DFT results

When the point defect Pb_{Sn}^{×} in PbSSeSn (Pmm2, no. 25) (supercell of 32 atoms) is calculated with r²SCAN, the calculated E_gap (HOMO-LUMO) is 0.000 eV.